Computed values

At the r2SCAN level, trigonal BaTiV₂O₈ (P3̄m1) shows an E_hull of 0.0 meV atom⁻¹, a crystal binding energy relative to isolated atoms of 6.21 eV per atom and a volumetric mass density of 3.69 g/cm^3.

At the r2SCAN level, rhombohedral HfZr₃Nb₈ (R3m) (remark: metallic, and in good metals electrons carry most of the heat) shows a bulk modulus divided by modulus of rigidity of 5.55, a v_l of 4.64 km/s, a transverse acoustic velocity of 1.77 km/s, an average acoustic velocity of 2.01 km/s, a T_D of 220 K and a κ_L,min of 0.62 W m-1 K-1.

At the HSE06 level, orthorhombic YbReO₃ (Pnma) shows a calculated min. direct gap of 1.20 eV.

According to r2SCAN+U, CaMnF6 (Fm-3m) has an n-type DOS effective mass of 9.0 m_0, a N_C (300 K) of 6.8e+20 cm^-3, a separation between the lowest conduction band and the next one of the same spin of 0.00 eV, a hole effective mass m_p* of 5.9 m_0, a m*_DOS,h of 7.4 m_0 and a valence band effective density of states N_v at room temperature of 5e+20 cm^-3.